Calculated properties

Formula; Symmetry; Functional; Calculated absorption threshold measured from the band-gap energy [eV]; Direct absorption onset at α = 10 μm⁻¹ [eV]; Direct absorption coefficient at 589 nm [per μm]; Ideal solar cell efficiency η (thickness L = 0.5 μm, direct absorption) [%]
FrPtAtO6; P312; r2SCAN shifted to the HSE06 gap; 0.21; 2.27; 0.00; 15.1
Ag2HgGeTeS3; Cm; r2SCAN+rVV10 shifted to the HSE06 gap; 0.19; 2.39; 7.2; 21.9
Ag3AsSe3; R3c; r2SCAN shifted to the HSE06 gap; 0.49; 2.58; 2.7; 16.2
Na3AlBi2; Ibam; r2SCAN+rVV10 shifted to the HSE06 gap; 0.23; 1.55; 37; 20.1